Computed values

| compound | symmetry | method | result |
|---|---|---|---|
| GaIrMnCr | F-43m | DFT-r2SCAN | volume 14 Å³/atom |
| U2Cs2Te5 | Cmce | r²SCAN+rVV10 | formation energy -1.2 eV/atom |
| SnAu3Sc4 | R-3m | DFT-r2SCAN | plasma frequency 3.47 eV; rms Fermi velocity 4.29 ×10⁵ m/s; resistivity times mean free path 20.4 ×10⁻¹⁶ Ω m²; lowest plasma frequency 3.42 eV; highest plasma frequency 3.49 eV; resistivity times mean free path along best axis 19.9 ×10⁻¹⁶ Ω m² |
| Ag4Pt3 | C2/m | DFT-r2SCAN | states at the Fermi level 0.41 per eV per atom |
| RhZr6Sb2 | P-62m | DFT-r2SCAN | mean interband ε2 from 800 to 2500 nm 35 |
| Pd4SiAs | Pnma | DFT-r2SCAN | electrons per atom (filled shells, As 4p) 3.5; band centre from the Fermi level (filled shells, As 4p) -4.66 eV |
| Al5PdSc6 | Cmmm | DFT-r2SCAN | unscreened plasma energy of free electrons 2.66 eV; least unscreened plasma energy over polarisations 2.08 eV; lowest plasmon 14.07 eV; plasmonic quality −ε1/ε2 at 633 nm 0.01; sunlight absorbed by an opaque piece 45 %; daylight through a 10 nm film 23 % |
| 2H-AlCuO2 | P6_3/mmc | DFT-r2SCAN | elastic constant (C11) 319 GPa; elastic constant (C12) 81.4 GPa; elastic constant (C13) 90.9 GPa; elastic constant (C33) 599 GPa; elastic constant (C44) 41.8 GPa |
| Bi2La2OS4F | P-4m2 | DFT-r2SCAN | states at the Fermi level 0.26 per eV per atom |
| Zn2MgCe | Fm-3m | DFT-r2SCAN | absorption of a small sphere in water (400 to 700 nm) 19 μm²/μm³; absorption of a small sphere in water (700 to 1350 nm) 3.9 μm²/μm³ |
| FeCuLa2O6 | R-3 | r²SCAN+U | site moments (Cu) -0.87 μB; site moments (Fe) 3.75 μB; site moments (O) -0.04 μB |
| FeH2Cl2 | Cccm | DFT-HSE06 | sizes of the largest moments within atomic spheres (Fe) 3.50 μB |
| VBiO3 | P2_1/c | r²SCAN+U | electrons per atom (filled shells, O 2p) 5.0; band centre from the valence band top (filled shells, O 2p) -4.38 eV |
| Al2PtPd3Y2 | P3m1 | DFT-r2SCAN | elastic constant (C11) 183 GPa; elastic constant (C12) 106 GPa; elastic constant (C13) 81.9 GPa; elastic constant (C33) 159 GPa; elastic constant (C44) 41.4 GPa; elastic constant (C14) 0.5 GPa |
| Co2BaO4 | Pmmn | r²SCAN+U | mean electron effective mass 1.10 m_e |
| UI2Br2 | C2/c | r²SCAN+rVV10 | other spins edge below the valence band top 0.42 eV; other spins edge above the conduction band bottom 1.02 eV |
| Rh6NiMo2 | C2/m | DFT-r2SCAN | electrons per atom (filled shells, Mo 4d) 5.1; band centre from the Fermi level (filled shells, Mo 4d) -3.15 eV; electrons per atom (filled shells, Ni 3d) 8.8; band centre from the Fermi level (filled shells, Ni 3d) -1.82 eV; electrons per atom (filled shells, Rh 4d) 8.2; band centre from the Fermi level (filled shells, Rh 4d) -3.12 eV |
| dolomite-type BaTi(BO3)2 | R-3 | DFT-r2SCAN | field gradient Vzz (O) -5.78 ×10²¹ V/m²; field gradient's asymmetry (O) 0.96; quadrupole coupling size (O) 3.58 MHz; highest NQR line (O) 0.953 MHz |
| hexagonal RuHfP | - | DFT-r2SCAN | unscreened plasma energy of free electrons 3.02 eV; least unscreened plasma energy over polarisations 2.05 eV; lowest plasmon 21.82 eV; sunlight absorbed by an opaque piece 48 %; daylight through a 10 nm film 20 %; width of hyperbolic range 0.00 eV |
| PaRaO2N | P4/mmm | r²SCAN shifted to the HSE06 gap | refractive index at long wavelengths 2.23; electronic permittivity 4.97; refractive index at 589 nm 2.30; birefringence at long wavelengths 0.280; birefringence at 589 nm 0.319; Abbe number 24 |
| SnBaF6 | Fm-3m | DFT-r2SCAN | mean electron effective mass 0.75 m_e |
| HfPd12Au6 | R-3 | DFT-r2SCAN | mean Bader charge (Hf) 1.90 e; mean Bader charge (Pd) -0.10 e; mean Bader charge (Au) -0.12 e |
| MgCa2Li4Si2N6 | C2/m | DFT-r2SCAN | mean Bader charge (Li) 0.86 e; mean Bader charge (Ca) 1.45 e; mean Bader charge (Mg) 1.69 e; mean Bader charge (Si) 3.09 e; mean Bader charge (N) -2.37 e |
| Pa2LiCs2Se6 | C2/m | r²SCAN+rVV10 shifted to the HSE06 gap | calculated onset above band gap 0.04 eV; onset of direct absorption at 10 per μm 1.07 eV; direct absorption at 589 nm 0.53 per μm; efficiency of an ideal solar cell 0.5 μm thick by direct absorption 23.0 % |
| Ag2TlCs2Br7 | I4/mmm | r²SCAN+rVV10 | reflectance (450 nm) 4 %; reflectance (550 nm) 2 %; reflectance (633 nm) 19 %; reflectance (650 nm) 24 % |
| AuPtNi2 | P4/mmm | DFT-r2SCAN | nearest neighbours (Ni–Pt) 2.60 Å; nearest neighbours (Ni–Au) 2.70 Å |
| Sb3NS3 | P63/m | DFT-HSE06 | calculated band gap 1.3 eV |
| SnIn2Ag | P-3m1 | DFT-r2SCAN | resistivity times mean free path along worst axis 11.5 ×10⁻¹⁶ Ω m² |
| Cu2YLiP2 | P-3m1 | DFT-r2SCAN | permittivity at 633 nm (ε1) 8.9; permittivity at 633 nm (ε2) 15 |
| Al2CoSe4 | R-3m | r²SCAN+rVV10 | distance to the next valence band of its spin 0.33 eV |
| C3H3O2Br | Cmc21 | DFT-HSE06 | calculated band gap 4.0 eV |
| Zn5La2Ge | Cmcm | DFT-r2SCAN | colour CIELAB (L*) 79; colour CIELAB (a*) 0.00; colour CIELAB (b*) 0.00; colour CIELAB (C*) 0.00 |